Pt at the Σ11 (113)[1-10] symmetric tilt grain boundary in fcc Ir, substituting for Ir 2.3 Å from the boundary plane, one solute atom per 0.86 nm² by r2SCAN meta-GGA (remark: this method missed its lab check) → segregation energy from a substitutional site in bulk Ir (negative if bound) 0.01 eV
Cu at the Ir(111)/TiN(001) coincidence interface, one impurity atom per 1.02 nm², near-coincidence match of 16:11 surface cells, in-plane rotation 4.3°, misfit accommodated by straining TiN 3.6% and 0.3% by r2SCAN meta-GGA (remark: not checked against measurements; an idealized interface, with no sites tried inside the TiN) → segregation energy from a substitutional site in bulk Ir (negative if bound) (most stable site) -0.35 eV